Computed values

DFT-r2SCAN gives L21 Co₂VGa a mean Bader charge (Co) of -0.55 e, a mean Bader charge (V) of 1.05 e and a mean Bader charge (Ga) of 0.05 e.
DFT-r2SCAN gives yttrium scandium selenide (Y₄ScSe₅) (#87) a formation energy of -2.0 eV per atom.
DFT-r2SCAN gives Sc₈Ge₃Se₄S (#166) a field gradient Vzz (Ge) of 0.54 ×10²¹ V/m², a field gradient's asymmetry (Ge) of 0.16, a quadrupole coupling size (Ge) of 2.54 MHz, a highest NQR line (Ge) of 0.422 MHz, a field gradient Vzz (S) of 0.60 ×10²¹ V/m² and a field gradient's asymmetry (S) of 0.00.
r²SCAN+rVV10 predicts that titanium tin oxide (TiSnO₃) (#87) has an electrons per atom (filled shells, O 2p) of 4.9 and a band centre from the valence band top (filled shells, O 2p) of -3.87 eV.
DFT-r2SCAN predicts that nickel indium selenide (Ni₂InSe₃) (#164) has an electrons per atom (filled shells, Ni 3d) of 8.7, a band centre from the Fermi level (filled shells, Ni 3d) of -2.49 eV, an electrons per atom (filled shells, In 5s) of 1.5, a band centre from the Fermi level (filled shells, In 5s) of -4.96 eV, an electrons per atom (filled shells, In 5p) of 1.5 and an electrons per atom (filled shells, Se 4p) of 4.5.
DFT-r2SCAN gives the Sc-Pt-Zn compound Sc₂PtZn₁₆ (#160) an electrons per atom (filled shells, Sc 3d) of 2.3, a band centre from the Fermi level (filled shells, Sc 3d) of -1.58 eV, an electrons per atom (filled shells, Pt 5d) of 9.3, a band centre from the Fermi level (filled shells, Pt 5d) of -3.43 eV, an electrons per atom (filled shells, Zn 3d) of 10 and a band centre from the Fermi level (filled shells, Zn 3d) of -7.78 eV.
DFT-HSE06 gives lithium cerium manganese sulfide (LiCe₂MnS₅) (#36) a calculated least direct gap of 0.83 eV.
r²SCAN+rVV10 shifted to the HSE06 gap gives InSbS (#12) a calculated onset above band gap of 0.53 eV, an onset of direct absorption at 10 per μm of 2.41 eV, a direct absorption at 589 nm of 3.0 per μm and an efficiency of an ideal solar cell 0.5 μm thick by direct absorption of 16.0 %.
DFT-r2SCAN predicts that zirconium silicide (ZrSi₂) (#65) has a field gradient Vzz (Zr) of 3.05 ×10²¹ V/m², a field gradient's asymmetry (Zr) of 0.62, a quadrupole coupling size (Zr) of 13.0 MHz and a highest NQR line (Zr) of 3.66 MHz.
DFT-r2SCAN gives lanthanum holmium sulfide (LaHoS₃) (#11) (remark: 4f levels left out) a calculated band gap of 1.1 eV.
DFT-r2SCAN predicts that Y2GaSn (P21/m) has an electrons per atom (filled shells, Sn 5s) of 1.3, a band centre from the Fermi level (filled shells, Sn 5s) of -7.62 eV, an electrons per atom (filled shells, Sn 5p) of 3.0 and a band centre from the Fermi level (filled shells, Sn 5p) of -2.39 eV.
r²SCAN+rVV10 shifted to the HSE06 gap gives NaMgSnCl6 (P-31c) a refractive index at long wavelengths of 1.85, an electronic permittivity of 3.42, a refractive index at 589 nm of 1.91, a birefringence at long wavelengths of 0.042, a birefringence at 589 nm of 0.049 and an onset of direct absorption at 1 per μm of 3.40 eV.
DFT-r2SCAN predicts that Fe2Ni5Ir2 (C2/m) has a mean Bader charge (Fe) of 0.56 e, a mean Bader charge (Ni) of 0.00 e and a mean Bader charge (Ir) of -0.55 e.
r²SCAN+rVV10 gives SrSb₂S₄ (#63) a mean Bader charge (Sr) of 1.55 e, a mean Bader charge (Sb) of 1.31 e and a mean Bader charge (S) of -1.04 e.
r²SCAN with spin–orbit coupling gives the Mg-V-Pt compound MgV₂Pt₉ (#123) a magnetic anisotropy constant of 2.32 MJ/m³ and a magnetic anisotropy energy of 1.3 meV per magnetic atom.
DFT-r2SCAN predicts that the Hf-Zn-Ga compound HfZn₂Ga₅ (#12) has an interband ε2 (0.5 eV) of 55, an interband ε2 (0.75 eV) of 51, an interband ε2 (1 eV) of 44, an interband ε2 (1.25 eV) of 47, an interband ε2 (1.5 eV) of 49 and an interband ε2 (2 eV) of 37.